Relaxed structures from a DFT study of gaseous NbHEt4; name: tetraethylhydridoniobium

They can include metastable forms and fragments. An ion may have rearranged or come apart. Learned potentials proposed many of the starting structures.

The neutral form of NbHEt4 (8 C, 21 H and 1 Nb atoms, singlet), relaxed in ωB97X-D3(BJ):
30
pbc="F F F"
Nb 0.139 -0.185 -0.157
H 0.042 -1.612 -1.156
C 2.497 -1.128 -0.741
C 1.696 -1.488 0.507
H 2.659 -1.987 -1.404
H 3.459 -0.637 -0.525
H 1.97 -0.379 -1.403
H 2.145 -1.067 1.422
H 1.522 -2.561 0.638
C -1.577 0.083 -2.118
C -1.913 -0.39 -0.705
H -1.691 -0.711 -2.866
H -2.14 0.974 -2.435
H -0.501 0.409 -2.226
H -2.433 -1.354 -0.664
H -2.487 0.369 -0.146
C -0.176 2.819 -0.294
C 0.927 1.794 -0.6
H 0.201 3.856 -0.28
H -0.981 2.782 -1.046
H -0.644 2.643 0.69
H 1.76 1.904 0.126
H 1.364 1.973 -1.597
C -1.001 -1.449 2.541
C -0.508 -0.15 1.907
H -1.332 -1.315 3.586
H -1.853 -1.865 1.979
H -0.209 -2.216 2.543
H -1.293 0.629 1.957
H 0.358 0.259 2.467

The cation of NbHEt4 (8 C, 21 H and 1 Nb atoms, charge +1, doublet), relaxed in ωB97X-D3(BJ):
30
pbc="F F F"
Nb -0.338 0.134 0.341
H 0.685 -1.809 -0.147
C 2.592 -1.704 -1.192
C 1.723 -1.442 0.036
H 2.584 -2.773 -1.449
H 3.633 -1.413 -0.991
H 2.246 -1.139 -2.07
H 1.786 -0.36 0.313
H 2.066 -1.984 0.927
C -0.628 -0.081 -2.193
C -1.694 -0.483 -1.192
H -0.267 -0.902 -2.828
H -0.914 0.769 -2.829
H 0.332 0.295 -1.7
H -1.866 -1.572 -1.152
H -2.659 0.02 -1.347
C -0.693 2.555 0.036
C 0.696 1.987 0.181
H -1.022 3.186 0.872
H -0.875 3.068 -0.918
H -1.519 1.746 -0.008
H 1.184 2.24 1.135
H 1.364 2.202 -0.663
C -1.703 -0.06 2.363
C -0.364 -0.734 2.275
H -2.543 -0.733 2.584
H -1.737 0.821 3.018
H -2.07 0.34 1.335
H 0.405 -0.341 2.955
H -0.406 -1.832 2.312

The anion of NbHEt4 (8 C, 21 H and 1 Nb atoms, charge -1, doublet), relaxed in ωB97X-D3(BJ):
30
pbc="F F F"
Nb 0.153 0.055 0.088
H -1.234 1.117 0.507
C 0.248 -0.449 2.638
C 1.193 -1.09 1.623
H -0.539 0.214 2.16
H 0.765 0.222 3.344
H -0.341 -1.18 3.217
H 1.086 -2.188 1.566
H 2.253 -0.842 1.806
C -2.767 -1.392 0.717
C -1.67 -1.161 -0.327
H -3.275 -0.441 0.956
H -3.549 -2.117 0.407
H -2.345 -1.768 1.667
H -1.172 -2.134 -0.561
H -2.131 -0.835 -1.283
C 0.701 3.211 -0.524
C 1.03 2.081 0.457
H 1.278 4.146 -0.356
H -0.37 3.474 -0.462
H 0.891 2.904 -1.568
H 2.116 1.831 0.377
H 0.881 2.438 1.496
C 0.899 -1.454 -2.718
C 0.952 -0.109 -1.979
H 1.28 -1.412 -3.759
H 1.495 -2.225 -2.195
H -0.134 -1.839 -2.768
H 1.982 0.307 -2.017
H 0.322 0.637 -2.513

The neutral form of NbEt4 (8 C, 20 H and 1 Nb atoms, doublet), relaxed in ωB97X-D3(BJ):
29
pbc="F F F"
Nb -0.194 -0.328 -0.042
C -2.807 -0.803 0.118
C -1.782 -1.611 -0.692
H -3.467 -1.43 0.737
H -2.336 -0.102 0.854
H -3.437 -0.167 -0.521
H -2.038 -1.658 -1.761
H -1.674 -2.644 -0.316
C -0.848 1.636 -1.616
C -0.532 1.779 -0.122
H -1.91 1.804 -1.844
H -0.242 2.293 -2.258
H -0.636 0.609 -2.031
H 0.385 2.361 0.064
H -1.363 2.224 0.445
C 2.548 0.292 -1.174
C 1.598 -0.916 -1.113
H 2.13 1.106 -1.79
H 2.745 0.717 -0.174
H 3.533 0.039 -1.605
H 2.089 -1.769 -0.604
H 1.363 -1.265 -2.137
C 1.516 -0.018 2.583
C 0.187 -0.573 2.06
H 1.739 -0.334 3.617
H 2.365 -0.344 1.959
H 1.513 1.085 2.575
H 0.207 -1.69 2.064
H -0.652 -0.293 2.722

The cation of NbEt4 (8 C, 20 H and 1 Nb atoms, charge +1, singlet), relaxed in ωB97X-D3(BJ):
29
pbc="F F F"
Nb 0 0.002 0.009
C -1.182 2.49 -1.506
C -0.254 1.281 -1.626
H -1.061 3.009 -0.54
H -0.977 3.23 -2.295
H -2.238 2.196 -1.602
H -0.448 0.673 -2.533
H 0.808 1.609 -1.703
C 2.514 0.105 0.065
C 1.619 0.798 1.08
H 1.945 -0.543 -0.683
H 3.071 0.795 -0.583
H 3.196 -0.631 0.509
H 1.679 1.896 1.076
H 1.725 0.422 2.106
C -2.393 0.212 0.754
C -1.207 0.277 1.703
H -2.096 0.145 -0.346
H -3.007 1.122 0.754
H -3.028 -0.674 0.891
H -1.084 1.245 2.207
H -1.16 -0.538 2.441
C 1.002 -2.968 0.269
C -0.044 -2.053 -0.368
H 0.676 -4.019 0.254
H 1.192 -2.705 1.323
H 1.96 -2.916 -0.27
H -0.158 -2.216 -1.459
H -1.051 -2.245 0.072

The anion of NbEt4 (8 C, 20 H and 1 Nb atoms, charge -1, triplet), relaxed in ωB97X-D3(BJ):
29
pbc="F F F"
Nb 0.172 0.467 0.188
C -0.633 -0.85 -2.596
C -1.189 0.125 -1.546
H -1.33 -1.075 -3.43
H 0.293 -0.459 -3.056
H -0.364 -1.819 -2.136
H -1.486 1.076 -2.04
H -2.134 -0.291 -1.126
C -0.589 -2.432 1.262
C 0.649 -1.574 0.953
H -0.361 -3.47 1.587
H -1.248 -2.514 0.378
H -1.201 -1.979 2.064
H 1.312 -1.541 1.845
H 1.251 -2.074 0.16
C -2.266 1.228 2.085
C -0.906 1.783 1.63
H -2.149 0.262 2.611
H -2.926 1.031 1.22
H -2.829 1.895 2.771
H -1.059 2.771 1.139
H -0.276 1.996 2.522
C 2.966 0.654 -1.318
C 2.11 1.449 -0.318
H 3.952 1.112 -1.545
H 3.168 -0.367 -0.946
H 2.444 0.534 -2.285
H 1.948 2.479 -0.706
H 2.68 1.581 0.63
